DFT results

one H sitting in an O vacancy of amorphous In-Si oxide having In:Si = 14:1, site mean by HSE06 + transition-state theory with r2SCAN prefactors (remark: a learned potential made the glass; not checked against measurements; in r2SCAN it would probably ionise first at some sites) → log10 hopping rate [s⁻¹], easiest (lowest-E$_{a}$) H hop among metals, charge +1, 100 °C -7.3, log10 hopping rate [s⁻¹], easiest (lowest-E$_{a}$) H hop among metals, charge +1, 250 °C -1.5, log10 hopping rate [s⁻¹], easiest (lowest-E$_{a}$) H hop among metals, charge +1, 400 °C 1.7
one H substituting for O in amorphous In-Sn-Zn oxide (In:Sn:Zn = 1:1:1), site mean by HSE06 + transition-state theory with r2SCAN prefactors (remark: a learned potential made the glass; not checked against measurements; in r2SCAN it would probably ionise first at some sites) → order of magnitude (log10) of the per-second rate of the lowest-barrier hop from H on metal to hydroxyl at 100 °C, charge +1 -1.7, order of magnitude (log10) of the per-second rate of the lowest-barrier hop from H on metal to hydroxyl at 250 °C, charge +1 2.6, order of magnitude (log10) of the per-second rate of the lowest-barrier hop from H on metal to hydroxyl at 400 °C, charge +1 5.0
H interstitial in amorphous In-Ta-O (In:Ta = 5:1), site mean by HSE06 + transition-state theory with r2SCAN prefactors (remark: a learned potential made the glass; not checked against measurements) → log10 of the proton hop rate (s⁻¹) to another O, lowest-barrier hop, charge state +1, 100 °C 5.5, log10 of the proton hop rate (s⁻¹) to another O, lowest-barrier hop, charge state +1, 250 °C 7.6
H interstitial in amorphous In-Nb-O (In:Nb = 5:1), site mean by HSE06 + transition-state theory with r2SCAN prefactors (remark: a learned potential made the glass; not checked against measurements; in r2SCAN it would probably ionise first at some sites) → log10 hopping rate [s⁻¹], easiest (lowest-E$_{a}$) H hop among metals, charge -1, 100 °C 0.1, log10 hopping rate [s⁻¹], easiest (lowest-E$_{a}$) H hop among metals, charge -1, 250 °C 3.8, log10 hopping rate [s⁻¹], easiest (lowest-E$_{a}$) H hop among metals, charge -1, 400 °C 5.8
H interstitial in amorphous In-Sc-O (In:Sc = 5:1), site mean by HSE06 + transition-state theory with r2SCAN prefactors (remark: a learned potential made the glass; not checked against measurements; in r2SCAN it would probably ionise first at some sites) → log10 hopping rate [s⁻¹], easiest (lowest-E$_{a}$) H hop among metals, charge -1, 100 °C 2.5, log10 hopping rate [s⁻¹], easiest (lowest-E$_{a}$) H hop among metals, charge -1, 250 °C 5.5, log10 hopping rate [s⁻¹], easiest (lowest-E$_{a}$) H hop among metals, charge -1, 400 °C 7.2
Cl_O in amorphous In-Ga-Zn-O (In:Ga:Zn = 4:2:3), site mean by r2SCAN + transition-state theory (remark: a learned potential made the glass; not checked against measurements; a lower hop is often missed; one hop doesn't show how mobile it is) → log10 k$_{hop}$ for Cl relocating by its lowest-barrier hop, k in s⁻¹, q = +1, 100 °C -8.1, log10 k$_{hop}$ for Cl relocating by its lowest-barrier hop, k in s⁻¹, q = +1, 250 °C -2.2, log10 k$_{hop}$ for Cl relocating by its lowest-barrier hop, k in s⁻¹, q = +1, 400 °C 1.0
H interstitial in amorphous In-Zn-O (In:Zn = 2:1), site mean by HISS + transition-state theory with r2SCAN prefactors (remark: a learned potential made the glass; not checked against measurements; leaves out hops that are too fast for the theory, which lowers the mean) → log10 of the proton hop rate (s⁻¹) to another O, lowest-barrier hop, charge state +1, 400 °C 7.5
H interstitial in amorphous Sn-Zn-O (Sn:Zn = 1:2), site mean by HISS + transition-state theory with r2SCAN prefactors (remark: a learned potential made the glass; not checked against measurements; only 6 of 18 sites gave a value; in r2SCAN it would probably ionise first at some sites) → order of magnitude (log10) of the per-second rate of the lowest-barrier hop from H on metal to hydroxyl at 100 °C, charge -1 0.2, order of magnitude (log10) of the per-second rate of the lowest-barrier hop from H on metal to hydroxyl at 250 °C, charge -1 4.0, order of magnitude (log10) of the per-second rate of the lowest-barrier hop from H on metal to hydroxyl at 400 °C, charge -1 6.1